{"compound": "P4/nmm NaMgAs(101) on R-3m RbLaSe2(10-11)", "method": "r2SCAN+rVV10", "work of separation [J/m²]": 0.68, "shortest distance across [Å]": 2.53, "interface dipole [eV]": 0.12}
{"compound": "I4/mmm WSi2(001) on Pca21 HfO2(100)", "method": "r2SCAN+rVV10", "remark": "this method failed a lab check: work of separation", "work of separation [J/m²]": 1.83}
{"compound": "Pd2Ge on InP(001)", "method": "r2SCAN meta-GGA", "interface energy [J/m²]": 0.74}
{"compound": "Fd-3m CoAl2O4(110) on R3m BaTiO3(11-20)", "method": "r2SCAN+rVV10", "work of separation [J/m²]": 2.85, "shortest distance across [Å]": 1.83, "interface dipole [eV]": 1.35}
{"compound": "junction between ZnSe and GaAs1−xPx (x = 0.4375) grown on ZnSe(110)", "method": "HSE06+SOC", "remark": "this method failed a lab check: barrier for electrons", "electron barrier from the first layer into the second [eV]": 0.078}
{"compound": "ThO2 (111) (fluorite structure)/Zn (0001) interface", "method": "r2SCAN+rVV10", "spacing [Å]": 2.53}
{"compound": "BaO-terminated BaZrO3 (001) (cubic perovskite structure)/Pt (111) interface", "method": "r2SCAN+rVV10", "spacing [Å]": 2.52}
{"compound": "Si-terminated V3Si (111) (A15 structure)/Mo (110) interface", "method": "r2SCAN+rVV10", "work of separation [J/m²]": 4.41, "work of adhesion (at most twice the metal's surface energy) [J/m²]": 4.41, "contact angle [degrees]": 72, "spacing [Å]": 1.76}
{"compound": "ML ZrNCl/Co (0001)", "method": "r2SCAN+rVV10", "unrelaxed work of separation [J/m²]": 0.338, "spacing [Å]": 3.292, "work function of the contact [eV]": 5.222, "change of vacuum level on adding the sheet [eV]": -0.428}
{"compound": "PdF4 (110)/ZnSnP2 (101) stack", "method": "r2SCAN+rVV10", "work of separation [J/m²]": 3.38, "shortest distance across [Å]": 1.61, "interface dipole [eV]": 3.60}
{"compound": "monolayer HfSeS stacked on monolayer WTeSe", "method": "r2SCAN+rVV10 with HSE06 band edges", "electron barrier from the lower sheet into the upper [eV]": -0.794}
{"compound": "I-42d ZnGeAs2(110) on I-42d CdSnP2(110)", "method": "r2SCAN+rVV10", "work of separation [J/m²]": 1.68, "shortest distance across [Å]": 2.34, "interface dipole [eV]": 0.07}
{"compound": "Sb2Te3 on PtSTe", "method": "r2SCAN+rVV10 with HSE06 band edges", "electron barrier from the lower sheet into the upper [eV]": -0.626}
{"compound": "RbBr (100) contacted by MoSi2 (001)", "method": "r2SCAN+rVV10 with HSE06 band edges", "remark": "this method failed a lab check: a barrier's change between two metals on one substrate", "electron barrier [eV]": 2.57, "hole barrier [eV]": 2.79}
{"compound": "ScCl3 (0001)/hexagonal MoS2 (0001) stack", "method": "r2SCAN+rVV10", "work of separation [J/m²]": 0.23, "shortest distance across [Å]": 3.47, "interface dipole [eV]": -0.05}
{"compound": "AgBr (100) on top of InGaAs2 (001) [zincblende (100)]", "method": "r2SCAN+rVV10 with HSE06 band edges", "valence offset (film less substrate) [eV]": -1.41, "conduction offset (film less substrate) [eV]": -0.03}
{"compound": "CaAg/Si (111) stack", "method": "r2SCAN meta-GGA", "interface energy [J/m²]": 0.18}
{"compound": "β-W (110)/Te (10-10) stack", "method": "r2SCAN+rVV10", "remark": "this method failed a lab check: work of separation", "work of separation [J/m²]": 3.17}
{"compound": "BeO (11-20)/Ga3PO7 (11-20) stack", "method": "r2SCAN+rVV10", "shortest distance across [Å]": 1.63}
{"compound": "Pm-3m CoAl(110) on Cm AlGa3N4(010) [wurtzite (11-20)]", "method": "r2SCAN+rVV10", "shortest distance across [Å]": 2.00, "interface dipole [eV]": 0.64}
{"compound": "I-42d MgSiAs2(110) on I-42d CuAlSe2(110)", "method": "r2SCAN+rVV10 with dielectric-dependent hybrid r2SCAN band edges", "remark": "this method missed its lab check", "valence offset (film less substrate) [eV]": 0.09, "conduction offset (film less substrate) [eV]": -0.49}
{"compound": "Y3Si5/AlAs (001) stack", "method": "r2SCAN with HSE06 band edges", "remark": "this method failed a lab check: a barrier's change between two contacts on one III–V crystal; this method failed a lab check: a barrier's change between two nitrides or other such compounds on Si or Ge", "electron barrier [eV]": 0.33, "hole barrier [eV]": 1.66}
{"compound": "cubic GeTe (110) contacted by SmRh (110)", "method": "r2SCAN+rVV10 with HSE06 band edges", "remark": "this method failed a lab check: a barrier's change between two metals on one substrate; 4f levels left out", "electron barrier [eV]": 0.38, "hole barrier [eV]": -0.09}
{"compound": "Ru host with Au solute", "method": "r2SCAN meta-GGA", "slope of the stacking-fault energy [mJ/m² per at.%]": -38.531, "stacking-fault energy of the pure metal [mJ/m²]": 702.062, "volume added per dissolved atom [Å³]": 3.464}